Calculated properties

ZnMgO2 (11-20) (P3m1), 9.9-Å-thick slab; PBE+D3(BJ); electron affinity: 3.71 eV
Ga4InAs5 (100) (I-4), 9.1-Å-thick slab; DFT-LDA; electron affinity: 4.24 eV
θ-Al2O3 (001) (C2/m), 11.0-Å-thick slab; DFT (PBE); electron affinity: 3.82 eV [lab value: Al2O3 (amorphous): electron affinity 3 eV]
Zr2O2STe (100) (P2_1), 17.4-Å-thick slab; HSE06@PBE; electron affinity: 3.66 eV
ZrO2 (100) (P4_2/nmc), 7.2-Å-thick slab; r2SCAN meta-GGA; electron affinity: 2.30 eV [lab value: ZrO2 (phase not stated): electron affinity 2.4 eV]
BiSb (010) (P2_1/m), 6.7-Å-thick slab; HSEsol; electron affinity: 4.36 eV
PbFCl-type ZrOS (100), 9.0-Å-thick slab; PBEsol0; electron affinity: 3.85 eV
zinc-blende AlP (110), 13.5-Å-thick slab; r2SCAN meta-GGA; electron affinity: 4.53 eV